Task: estimate the PBEsol ΔSCF on r2SCAN geometries result for a pair made of a Hf atom occupying an In lattice site and a Li atom occupying a Zn lattice site in InGaZnO$_4$ (indium gallium zinc oxide) (P2/m, No. 10) (Ga and Zn ordered in rows, charge 0, on the In site with 6 O at 2.17 to 2.23 Å, atom: O with 1 Li at 1.99 Å, 1 Hf at 2.03 Å and 2 In at 2.13 to 2.15 Å, 2.0 Å from the defect) (remark: such values missed their lab check).
Answer: O 1s binding energy shift with respect to the corresponding site in the pristine bulk -0.26 eV and O 1s XPS chemical shift vs. the mean of all oxygen sites in the defect-free crystal -0.50 eV

Q: What does PBEsol ΔSCF on HSE06 geometries give for an O atom (bonded to 2 Si at 1.60 to 1.61 Å with an angle of 140°; 1.9 Å into the amorphous SiO2 from the SiO2/HfO2 interface nearest the channel's upper face) in a stack of HfO2/SiO2 on Si(001) (model 2) (remark: atoms' shifts narrowly missed their lab check; one small model of the interface)?
A: The O 1s photoelectron peak shift in binding energy, zeroed at the mean line within the amorphous SiO$_2$ film on the channel's upper side is 0.16 eV, the O 1s binding energy shift due to initial-state effects, relative to the line averaged over the interior of the amorphous SiO$_2$ film on the channel's upper side is 0.05 eV and the total minus initial-state O 1s core-level shift, both relative to the mean line inside the amorphous SiO$_2$ on the channel's upper face is 0.11 eV.

Task: estimate the PBEsol ΔSCF on r2SCAN+rVV10 geometries result for an O atom (bonded to C, and to Si of the surface) of intact adsorbed EtCOOH on dried amorphous SiO2, with strained, exposed Si and 1.4 free OH per nm² (coverage 0.69 per nm²) (remark: not checked against measurements; one small patch, and a learned potential made the glass; the surface is metastable, as it has a lower form; at best metastable, as a reacted form is lower).
Answer: core-level O 1s binding-energy shift (relative to O bonded to C in gaseous EtCOOH) 1.58 eV

Q: What does HSE06 ΔSCF on r2SCAN+rVV10 geometries give for an O atom (in C8H21HfN2O; bonded to H and Hf, and to Hf of the surface; donating an H bond to O) of the adsorbed product of the step O-Hf(NEt2)3* + H2O → O-Hf(NEt2)2(OH)* + HNEt2 (earlier: Hf(NEt2)4 binds at O-H and loses NEt2 as HNEt2) on hydroxylated monoclinic HfO2(-111), with 2.3 terminal OH and 2.3 bridging OH per nm² (coverage 0.76 per nm²) (remark: not checked against measurements; the product may have lower forms)?
A: The ΔBE(O 1s) vs. gas-phase H$_2$O (reference O bonded to 2 H) is -3.19 eV.